First-principles data

Within optB86b-vdW, a bilayer of WSSe (Se-W-S from the bottom) on MoSSe (S-Mo-Se from the bottom) in AbA BaB stacking (stacking listed bottom to top, anions in uppercase, layers strained to a common in-plane lattice constant) (remark: not checked against measurements; sensitive to the choice of valence shells) is found to have an interlayer gap Δz between the interfacial atomic planes of 3.207 angstrom.

a parallel bilayer of WS2 in AbA BcB stacking (under a vertical pressure of 8 GPa, sites lettered from the bottom, anions in capitals) was studied in optB86b-vdW (remark: not checked against measurements; sensitive to the choice of valence shells), where its interlayer gap Δz between the interfacial atomic planes equals 2.565 angstrom.

a 2-QL In2S3 film (α-In2Se3 prototype) with AcBbA–BcCaB stacking and a tetrahedral–tetrahedral interface (site letters run upward through the stack, cations lowercase and anions uppercase) was studied in r2SCAN+rVV10 (remark: not checked against measurements; a layer's own planes slip at some shifts, so it may keep its form only by symmetry), where its interlayer gap Δz between the interfacial atomic planes equals 3.029 angstrom, its dipole potential step (upper vacuum relative to lower vacuum) equals 19.6 mV, its rigid-layer shear (C) mode frequency equals 14.8 cm^-1, its rigid-layer compressional mode frequency equals 25.4 cm^-1, its average electrostatic potential at the top-layer atoms relative to the bottom-layer atoms equals 18.8 mV and its net number of electrons transferred per unit area from the lower layer to the upper layer equals -0.02 ×10¹² cm⁻².

a 180°-twisted SnSe2 bilayer with AbC AcB stacking (εxx = εyy = -4%, atomic planes listed from the bottom, A/B/C for anions and a/b/c for cations) was studied in r2SCAN+rVV10 (remark: not checked against measurements), where its interlayer gap Δz between the interfacial atomic planes equals 3.203 angstrom, its dipole potential step (upper vacuum relative to lower vacuum) equals 7.1 mV, its rigid-layer shear (C) mode frequency equals 14.3 cm^-1, its rigid-layer compressional mode frequency equals 25.9 cm^-1, its average electrostatic potential at the top-layer atoms relative to the bottom-layer atoms equals 10.2 mV and its net number of electrons transferred per unit area from the lower layer to the upper layer equals -0.15 ×10¹² cm⁻².